Calculated properties

With PBEsol, we obtain for Bi2 O6 U1 (space group #164) (+3% biaxial strain parallel to (0001), zero out-of-plane strain) an electron band mass of 4.58 m_e.
With mTASK, we obtain for Mg5 Se4 Te1 (space group #71) (under biaxial strain of +2% in the (100) plane) an electron band mass of 0.35 m_e.